Crystal	Space group	Case	Method	Remark	Result
bare β-Ga2O3 (010) surface	-	surface Ga atom (bonded to 5 O; 1.7 Å below the adsorbate-free surface's top heavy atom) beside reacted ZnEt2 (split into C2H5Zn (on Ga and O) and C2H5 (on Ga)), coverage 0.73 per nm²	r2SCAN ΔSCF on r2SCAN+rVV10 geometries	its lab check passed, but had no case like this; the surface is metastable, as it has a lower form; its calibration, in a metal, may not carry over; other products may be lower	BE(Ga 2p3/2) relative to E_vac of the surface prior to adsorption (single-line experimental calibration) 1123.54 eV
Pd substituting for one Si atom at a depth of 2.5 Å in Si-terminated tetragonal WSi2(112)	-	-	rev-vdW-DF2	this method missed its lab check on pure metals	formation energy of substitutional Pd on the Si site (referenced to the elemental solids) 1.56 eV; solute segregation energy (zero at the corresponding site 4.4 Å deep, negative where this site is more stable) -0.37 eV
α-cristobalite SiO2(101) with 4.9 single silanols per nm²	-	reaction O-Y(C5H5)2* + H2O → O-Y(C5H5)(OH)* + CpH (co-reactant's ligand exchange; following O-H* + YCp3 → O-Y(C5H5)2* + CpH; the grafted Y is bonded to one O and one OH of the surface), 1.63 nm² cell	transition-state theory on rev-vdW-DF2//r2SCAN+rVV10	r2SCAN+rVV10 missed its lab check on barriers; the products lie above the transition state	base-10 logarithm of the forward reaction rate constant (s⁻¹) from the adsorbed complex at 400 °C 6.1
silicon (100) surface in the 2×1 reconstruction with one chlorine atom at each end of every dimer	-	etch step Cl(g) → Cl (on the site's own Si), with the surface's Ge-Si parted (the first reaction of Cl• near the Si-Si back bond of (*Ge)(*Si)SiCl2; once the site has reacted with 1 Cl2; Ge in place of one of the site's Si neighbours), 1.18 nm² cell	r2SCAN+rVV10	includes the strain of a crowded layer	Δμ⊥ per cell (initial surface → TS, outward positive) -0.22 e Å; Hirshfeld charge at the saddle point on the Si atom taking part in the reaction 0.21 e; Hirshfeld charge at the saddle point on the Cl atom taking part in the reaction -0.20 e; outward dipole moment of the cell with the products adsorbed, relative to the unreacted surface 0.02 e Å
Li+In co-substituted rocksalt ZnO (cation-site fractions: 25% Li, 25% In)	-	stress-free, one quasi-random Zn24Li12In12O48 cell	r2SCAN+rVV10	-	CN_eff(O) 5.8; mean bond length of oxygen atoms 2.154 Å
Cl-covered Ru(10-10) at a coverage of 8.7 Cl atoms/nm², starting from the clean surface	-	0.92 nm² cell	r2SCAN+rVV10	r2SCAN+rVV10's magnetism here may be an artefact	broken back-bond count per simulation cell 0
MoSi2	I4/mmm	Nb migration by the interstitial mechanism	DFT (r2SCAN)	-	m_Nb at the TS 0 Bohr magnetons; saddle-point relaxation volume 32.1 Å³; shortest Nb-Si interatomic distance at the saddle point 2.28 Å; shortest Nb-Mo interatomic distance at the saddle point 2.51 Å
α-aluminium oxide	-	pair made of the oxygen self-interstitial and a lanthanum-on-aluminum substitution, charge +2, spin 1, about C1 symmetry, nucleus: O with 3 Al at 1.85 to 1.94 Å, 1 O at 2.10 Å and 1 La at 2.25 Å, 2.1 Å from the atom with the most spin	hybrid DFT (HSE06)	-	oxygen-17 hyperfine interaction tensor eigenvalue closest to zero -9.17 MHz; intermediate-magnitude principal value of the ¹⁷O hyperfine tensor -11.0 MHz; largest-magnitude principal value of the ¹⁷O hyperfine tensor -95.1 MHz; core contribution to the ¹⁷O Fermi contact term 24.1 MHz
gaseous GeH3(SH)	-	name: (sulfanyl)germane	G0W0@ωB97X-D3(BJ)//ωB97X-D3(BJ)	not checked against measurements	ionization energy of occupied level 7, counted from the highest, degenerate levels grouped 22.8 eV
clean Re(0001)	-	ordered monolayer of the phosphonic acid C12H27O3P (R-PO(OH)2 → RPO3H* + ½ H2, R = dodecyl)	rev-vdW-DF2	not checked against measurements; a small difference, which magnifies errors	differential reaction energy per molecule from 3.81 to 4.36 molecules/nm² (negative = favorable) -3.8 eV; differential reaction energy per molecule from 4.36 to 5.08 molecules/nm² (negative = favorable) -3.0 eV
bixbyite indium sesquioxide	-	pair made of a titanium-on-indium substitution and a nitrogen-on-oxygen substitution, charge +3, spin 1/2, on the In site with 6 O at a mean 2.19 Å, about C1 symmetry, nucleus: Ti with 5 O at 1.94 to 2.00 Å and 1 N at 1.97 Å, part of the defect, 1.97 Å from the atom with the most spin	DD-PBE0 on HSE06 geometries	transition-metal guests' couplings missed their lab check	isotropic part of the ⁴⁷Ti hyperfine tensor 3.46 MHz; ⁴⁷Ti anisotropic hyperfine coupling b (A∥ = a + 2b) 0.36 MHz
cubic ordered Ga0.75Al0.25P	P-43m, No. 215	lanthanum-on-gallium substitution, an ordered alloy, with the pure elements as reservoirs	r2SCAN with HSE06 band edges	not converged with the cell's size; not checked against measurements	ΔHf (EF = E_VBM + Eg/2) 0.36 eV; defect charge state q (EF at midgap) 0.00 e
Ge(100)-(2×1), with one H on each dimer atom, after replacing 1.6 H per nm² by Cl	-	1.28 nm² cell	r2SCAN+rVV10	this method missed its lab check on level shifts	ΔE_vac vs. the unmodified surface (referenced to the potential deep in the slab) 0.59 eV
gas-phase protonolysis TS for IrF6 + CH3SH → Ir(CH3S)F5 + HF	-	doublet path	ωB97X-D3(BJ)	-	interatomic distance R(H-F) of the incipient bond 1.22 Å; Mayer bond order (MBO) of the H–F bond being formed 0.34
additional O atom in a-TiB2	-	in one cell, at the most stable site, with nearby atoms Ti 1.96, Ti 1.98, Ti 1.99, Ti 2.11, Ti 2.11 Å away	DFT (r2SCAN)	a most stable site has a host atom moved to another place, and a lower one may have been missed; a learned potential made the glass	O vib. freq. (lowest of 3, fixed host) 484 cm^-1; intermediate of the three vibrational eigenfrequencies of the O atom in a static host 542 cm^-1; vibrational frequency ν_max of O (highest of 3 modes, fixed host) 596 cm^-1
V_O–H complex near the interface of Al2O3 with In-terminated InAs(001)	-	0.4 Å into the amorphous Al2O3 from interface 1, the upper cation-terminated (001) face of InAs against Al2O3	hybrid DFT (HSE06)	one site in one model; shallow levels aren't counted; the passivant doesn't stay bonded at the defect; includes a wider rearrangement of the stack; its depth differs with its charge	stable charge state q at EF = EV (InAs) 3 e; q (EF at InAs CBM) 1 e
bare cubic TaN(100), distorted	-	O atom (bonded to C and Si, and to Ta of the surface; O-C 1.43 Å, O-Si 1.84 Å, O-surface Ta 2.21 Å; one of 2 alike) of intact adsorbed Si(OEt)4, coverage 0.65 per nm²	r2SCAN+rVV10	the thin slab distorts; the surface is metastable, as it has a lower form	height above the topmost non-hydrogen atom of the adsorbate-free surface 1.6 Å
reaction Ir(EtCp)(CO)2* → Ir(EtCp)(CO)* + CO* on Ir(111) precovered with 5.6 CO per nm²	-	1.61 nm² cell	RPBE//rev-vdW-DF2	the reactant is unbound in this method, so this means little	transition-state energy relative to the adsorbed reactant 0.47 eV
Si2N2O	Cmc21	C on N's site next to P on Si's site, charge +1, spin 1/2, about C1 symmetry, nucleus: O with 1 P at 1.56 Å and 1 Si at 1.69 Å, 2.63 Å from the atom with the most spin	r2SCAN on HSE06 geometries	-	CQ(¹⁷O) -7.14 MHz; spin density integrated over the atom's Voronoi cell 0.034 electrons
LaCl3(10-10)	-	reaction La* + Cl* + Hacnac(g) → La(acnac)* + HCl(g) (acnac = 4-iminopent-2-en-2-olate) at a top La atom (originally bonded to 8 Cl), 1.96 nm² cell	rev-vdW-DF2//r2SCAN+rVV10	not checked against measurements	ΔE_uptake of the ligand 0.04 eV
Al(CH3CH(CH2)CH3)2I adsorbed on Al/Cu-terminated θ-CuAl2(101)	-	-	RPBE//rev-vdW-DF2	the same calculation in rev-vdW-DF2 missed its lab check; some starts fell apart, so it may be short-lived	surface binding energy of the adsorbate, Eb (negative if bound) -0.20 eV; energy of formation from Al(s), CH4(g), HI(g) and H2(g) 5.14 eV
amorphous gallium-zinc oxide (1:1 Ga:Zn)	-	Ga atom (neighbours O at 1.81, 1.91, 1.92, 2.02 and 2.02 Å; nearest metal Zn at 2.82 Å), defect-free, quenched sample 3	DFT (r2SCAN)	not checked against measurements; a learned potential made the glass	initial-state chemical shift of the Ga 1s binding energy from its mean in the defect-free film -0.09 eV
amorphous multicomponent oxide with In, Ga and Zn cations in a mole ratio of 1:2:1	-	Ga atom (with a share of the trapped electrons; neighbours O at 1.89, 1.93 and 1.98 Å; nearest metal In at 2.60 Å; 2.78 Å from the defect) at interstitial H (charge -1; as a hydroxyl; nearest metals Zn at 2.3 Å, Zn at 2.4 Å, Zn at 2.6 Å, Ga at 2.8 Å and Ga at 3.5 Å)	LAK ΔSCF on r2SCAN geometries	not checked against measurements; a learned potential made the glass; metals trap two of the electrons, and in HSE06 such forms are almost never as stable as charge +1; includes a lasting rearrangement of the glass; without the cell's charged background, about 0.2 eV higher per unit of positive charge	Ga 2p BE shift vs. mean Ga BE of the defect-free film -0.12 eV
perovskite SrTiO3 with 6 Nd for Sr and 6 Al for Ti in 8 formula units	-	one quasi-random cell, stress-free, space group Amm2, pseudocubic axes a ≤ b ≤ c, single domain at 0 K and fixed strain	r2SCAN+rVV10 with PBEsol's Born charges and ε∞	this method missed its lab check; omits the quantum motion that keeps real SrTiO3 non-polar	average total (electronic + ionic) dielectric constant 28.3; static κ along the a axis 31.2; static dielectric tensor component εbb 26.9; static dielectric tensor component εcc 26.9
aqueous oxidation of the Ge-Ge bond of Ge(OH)2-Ge on an edge of a ten-atom cage cut from germanium and capped with H, as on a (100) face (a cluster model of germanium) by H2O2	-	3 further explicit waters, etchant at 1 mol/L, one-step oxidation	r2SCAN-D4/SMD//B3LYP-D4	this method missed its lab check; the change with temperature is unreliable; ωB97M-V's barriers for Ge and SiGe are far above those from measured etch rates	lg(k/s⁻¹) per bond from Eyring theory at 80 °C and c(etchant) = 1 mol/L -1.6
single Al adatom on the Zn(0001) surface	-	-	transition-state theory on RPBE with r2SCAN+rVV10's prefactor	the same calculation in r2SCAN+rVV10 missed its lab check on barriers; the search for paths was incomplete; a saddle lies slightly off the traced path; the prefactor is assumed, and may be tenfold off	site-exchange rate per path with a top-layer atom, 25 °C 360000 s⁻¹; site-exchange rate per path with a top-layer atom, 100 °C 8.7e+06 s⁻¹; site-exchange rate per path with a top-layer atom, 250 °C 3.2e+08 s⁻¹; site-exchange rate per path with a top-layer atom, 400 °C 2.4e+09 s⁻¹
tetragonal HfSiO4 (hafnium orthosilicate)	I41/amd, No. 141	pair made of a titanium-on-hafnium substitution and a fluorine-on-oxygen substitution, in its lowest form at each charge	hybrid DFT (HSE06)	not checked against measurements	charge-state -1 relaxation volume, Fermi level pinned to the valence band edge 6.1 Å³; defect relaxation volume in charge state -1 at EF = E_CBM 2.1 Å³
amorphous In-Ga oxide (In:Ga = 1:1)	-	In atom (with a share of the trapped electrons; neighbours O at 2.06, 2.11 and 2.24 Å; nearest metal In at 2.79 Å; 4.55 Å from the defect) at interstitial H (charge -1; as a hydroxyl; nearest metals Ga at 2.3 Å, Ga at 2.6 Å, In at 2.6 Å, Ga at 2.7 Å and In at 2.7 Å)	HSE06 ΔSCF on r2SCAN geometries	not checked against measurements; a learned potential made the glass; metals trap two of the electrons, and in HSE06 such forms are almost never as stable as charge +1; includes a lasting rearrangement of the glass; without the cell's charged background, about 0.2 eV higher per unit of positive charge	In 3d BE shift vs. mean In BE of the defect-free film -0.11 eV
aqueous cleavage of the Si-Si bond of SiH(NH2)2-SiH3 (a cluster model of silicon-rich nitride) by water	-	3 further explicit waters, in pure water, associative path	LC-ωPBE-D3(BJ)/SMD//B3LYP-D4	this method missed its lab check	free energy of the pre-reaction complex with respect to the isolated reactants at 25 °C 16.4 kJ/mol; free energy of TS1 with respect to the isolated reactants at 25 °C (Si–O formation with 2 H transfers) 68.6 kJ/mol; ΔG(INT1, adduct) at 25 °C relative to separated reactants -8.4 kJ/mol; G_rel of the 2nd TS (H transfer, 25 °C, reference: reactants at infinite separation) 16.8 kJ/mol; relative free energy at 25 °C of the adduct formed as the second intermediate, with the sum of the isolated reactants set to zero -2.3 kJ/mol; Gibbs energy ΔG of transition state 3 (silicon–oxygen bond formation) at 25 °C with respect to the reactants at infinite separation 35.8 kJ/mol
amorphous In-Ga-Zn oxide (In:Ga:Zn = 5:1:3)	-	In atom (neighbours O at 2.18, 2.19, 2.19, 2.21 and 2.23 Å; H at 1.96 Å; nearest metal In at 3.05 Å; 1.96 Å from the defect) at interstitial H (charge -1; as H on metal; nearest metals In at 2.0 Å, In at 2.0 Å, Zn at 2.6 Å, Zn at 3.0 Å and Ga at 3.2 Å)	DFT (r2SCAN)	not checked against measurements; a learned potential made the glass; usually not the lowest form at this charge; without the cell's charged background, about 0.2 eV higher per unit of positive charge; with the core hole its sign may differ	initial-state chemical shift of the In 1s binding energy from its mean in the defect-free film 0.20 eV; In 1s binding energy shift in the initial-state approximation, relative to the same atom without the defect -0.12 eV
fluorinated (110) face of rutile-phase SnO2 carrying 9.3 fluorine atoms per square nanometer	-	reaction Sn* + 4 F* + pyridine(g) → Sn vacancy + SnF4(py)(g) (py = pyridine) at a top Sn atom (originally bonded to 5 O and 1 F), 1.29 nm² cell	RPBE//r2SCAN+rVV10	not checked against measurements; sensitive to the slab's thickness	overall reaction energy per removed atom 1.79 eV
a C dangling bond (backed by three Si) near the interface of SiO2 on the polar faces of 4H-SiC (model 3)	-	0.8 Å into the 4H-SiC from interface 2, the C face, (000-1), of 4H-SiC against SiO2, total charge 0, reaction: C-H → bare C + H on a nearby anion	hybrid DFT (HSE06)	one path at one site in one model; this method missed its lab check	forward activation energy 2.99 eV